{"compound": "CsPrS2 (cesium praseodymium sulfide)", "space_group": "P63/mmc", "method": "r2SCAN+rVV10", "bulk modulus [GPa]": 43}
{"compound": "Cd3MnTe4 (cadmium manganese telluride)", "space_group": "Pmm2", "method": "DFT (r2SCAN)", "remark": "without scattering by spins", "lattice thermal conductivity along a at 300 K by the Boltzmann equation in r2SCAN [W/(m K)]": 5.02, "lattice thermal conductivity along b at 300 K by the Boltzmann equation in r2SCAN [W/(m K)]": 4.54, "lattice thermal conductivity along c at 300 K by the Boltzmann equation in r2SCAN [W/(m K)]": 4.63, "mean lattice thermal conductivity with one isotope of each element at 300 K by the Boltzmann equation in r2SCAN [W/(m K)]": 4.78, "lattice thermal conductivity in its best direction at 300 K by the Boltzmann equation in r2SCAN [W/(m K)]": 5.02}
{"compound": "PbAl2O4", "space_group": "Ama2", "system": "temperature: 300", "method": "hybrid DFT (HSE06)", "lattice thermal conductivity along c at 300 K by the Boltzmann equation in HSE06 [W/(m K)]": 1.90}
{"compound": "intermetallic LuFe2Al10", "space_group": "Cmcm", "method": "DFT (r2SCAN)", "bulk modulus [GPa]": 120}
{"compound": "Ba5In4Te4S7", "space_group": "Imm2", "method": "BSE on r2SCAN", "linear dichroism of the S K edge [Mb]": 0.26, "depth of the S K edge's first peak under the conduction band by the Bethe-Salpeter equation [eV]": 0.6}
{"compound": "GaSiO3", "space_group": "P1", "system": "gap: HSE06, wavelength: 248, thickness: 500", "method": "an independent-particle absorption spectrum (r2SCAN, shifted to HSE06's gap)", "calculated height of the onset of absorption above the band gap [eV]": 0.01, "refractive index at 248 nm": 2.09, "birefringence at 248 nm": 0.567}
{"compound": "La4IrO7 (lanthanum iridium oxide)", "space_group": "C2/m", "system": "(111) surface", "method": "DFT (r2SCAN)", "surface energy [J/m2]": 0.88}
{"compound": "intermetallic BaSn2Bi", "space_group": "Cm", "method": "DFT (PBEsol)", "density [g/cm³]": 7.78, "states at Fermi level [per eV per atom]": 0.48}
{"compound": "Y6MnBi2", "space_group": "P-62m", "system": "(10-10) surface", "method": "DFT (r2SCAN)", "surface energy [J/m2]": 0.88}
{"compound": "α-boron suboxide", "system": "temperature: 300, grain: 1", "method": "hybrid DFT (HSE06)", "lattice thermal conductivity in its best direction at 300 K by the Boltzmann equation in HSE06 [W/(m K)]": 296.56, "mean lattice thermal conductivity with one isotope of each element at 300 K by the Boltzmann equation in HSE06 [W/(m K)]": 312.06, "share of the heat-carrying phonons' scattering that is by four-phonon collisions at 300 K by the Boltzmann equation in HSE06 [%]": 0.9, "free path beyond which half of the heat is carried at 300 K by the Boltzmann equation in HSE06 [nm]": 834.7, "lattice thermal conductivity along a at 300 K by the Boltzmann equation in HSE06 [W/(m K)]": 296.56, "lattice thermal conductivity along b at 300 K by the Boltzmann equation in HSE06 [W/(m K)]": 296.56}
{"compound": "BeCu2GeSe4", "space_group": "I-4", "method": "DFT (r2SCAN)", "electronic permittivity by r2SCAN": 9.83}
{"compound": "Ca5Ga6O14 (calcium gallium oxide)", "space_group": "Cmc21", "method": "PBE0", "formation energy [eV/atom]": -2.47}